Simulation summary

Task: estimate the HLE16 result for BaRuO4 in P2_1/c, #14.
Answer: largest local magnetic moment (spin contribution) 1.048 μB

Q: What does DFT-r2SCAN give for HfTi3Cr2Ir2 in I4mm, #107?
A: The mean density of states in a window of roughly ±0.4 eV centred on EF is 0.752 states/eV per atom, the VRH shear modulus G is 87.97 GPa, the modulus of elasticity (Hill average) is 230.9 GPa, the mixing energy relative to Hf2CrIr and Ti2CrIr in the P4/mmm structure is 40.54 meV per atom, the ν (Hill average) is 0.312 and the polycrystalline P-wave velocity is 5.333 km/s.

Task: estimate the DFT (LDA) result for P substituting for O in Cu6InO8 in I4/mmm (1 in 16).
Answer: mean density of states in a window of roughly ±0.4 eV centred on EF 0.411 states/eV per atom

Q: What does DFT-r2SCAN give for a Zn-on-Al substitution (Zn_Al) (site 3 of 4) in Al4PAs3 in Pmn2_1, #31 (1 in every 16 substituted)?
A: The energy of substitution is 1.62 eV.

Q: What does DFT-r2SCAN give for a Zn-on-Ga substitution (Zn_Ga) in Ti2MnIr2CuGa2 in P-4m2, #115 (1 in every 8 substituted)?
A: The mean density of states in a window of roughly ±0.4 eV centred on EF is 0.366 states/eV per atom.

Task: estimate the DFT-HSE06 result for HfMoN2 in P-6m2, #187.
Answer: enthalpy of formation -0.88 eV per atom

Task: estimate the DFT-r2SCAN result for Sr substituting for Rb (5-fold site) in Rb2SiS3 in C2/m (1 in 12).
Answer: energy of substitution 0.48 eV

Q: What does DFT-r2SCAN give for a neutral Ni vacancy (V_Ni) (6-fold site) in Ni2AgAl3 in P3m1, #156 (supercell of 24 atoms) (remark: doubtful: the result may have an error that comes from the set-up or the analysis)?
A: The average outward displacement of the defect's nearest neighbors is -0.037 Å.

Task: estimate the SevenNet-0 (machine-learned potential) result for a neutral N-on-Zn antisite in Mn6ZnGeN2 in P4/mmm (40-atom cell, from the pure elements).
Answer: defect formation energy 0.69 eV

Q: What does DFT-PBEsol give for neutral Li at an interstitial site (Li_i) in Rb2RhF6 in P-3m1, #164 (supercell of 27 atoms)?
A: The mean density of states in a window of roughly ±0.4 eV centred on EF is 0.629 states/eV per atom, the spin polarization near EF is -37.38 %, the net spin magnetization integrated over the cell is 2 μB and the largest local magnetic moment (spin contribution) is 0.531 μB.

Task: estimate the DFT-PBEsol result for the (010) surface of SrAu2SnSe4 in I222 (15.8 Å film).
Answer: EA 4.31 eV

Q: What does r²SCAN+D3(BJ) give for a neutral W-on-Mo antisite defect (W_Mo) (next to 8 W) in W2Mo5 in I4/mmm, #139 (supercell of 35 atoms)?
A: The mean density of states in a window of roughly ±0.4 eV centred on EF is 0.535 states/eV per atom.